Simulation summary

| formula | space group | case | functional | remark | result |
|---|---|---|---|---|---|
| monoclinic MgCdZnO3 | P21/m | - | PET-OMAD-S (machine-learned potential) | - | K0 157 GPa |
| tetragonal AuMn2Zn | I-4m2 | - | r²SCAN+rVV10 | not the ground state | density of states within about 0.2 eV of the Fermi energy 0.579 states/eV per atom; Fermi-surface average of vF 4.862 10⁵ m/s; spin polarisation near the Fermi level -48.58 %; max. atomic spin moment ms 4.049 μB |
| monoclinic In2Ga2TeSeS2 | Cm | - | rVV10 | - | Hill shear modulus 13.75 GPa; polycrystalline Young's modulus (Hill) 35.32 GPa; highest Gamma-point phonon wavenumber of the calculated cell 297.1 cm^-1; mixing enthalpy with respect to Cm Ga4TeSeS2 and Cm In4TeSeS2 8.498 meV atom⁻¹; νH 0.284 |
| Ga3AlPAs3 | R3m | at 2 GPa | r²SCAN | - | lowest zone-center optical phonon frequency (negative if imaginary) 53.29 cm^-1 |
| cubic WSe3 | Im-3 | (001) biaxial strain, ε = -1% | MACE-MPA-0 (machine-learned potential) | - | lowest zone-center optical phonon frequency (negative if imaginary) 43.52 cm^-1 |
| monoclinic InGeSb | Cm | in the InGeBi lattice | SevenNet-0 (machine-learned potential) | doubtful: it relaxed to a cell whose proportions differ from the given one's by over 8%; without LO-TO splitting | maximum zone-center phonon frequency (no LO-TO splitting) 110 cm^-1 |
| rhombohedral BaSrSe2O8 | R-3 | - | MS-PBEl | - | average volume per atom 16.9 Å3/atom |
| orthorhombic GaAl3N3P | Amm2 | - | PBEsol | without LO-TO splitting | maximum zone-center phonon frequency (no LO-TO splitting) 601 cm^-1 |